Calculated properties

Calculations on vanadium at the Mo position in WMoSe4 (C2/m) (substitution level 1/4) with PBE (remark: doubtful: it includes the strain energy of another functional's geometry) yield a substitution energy of 0.0 eV.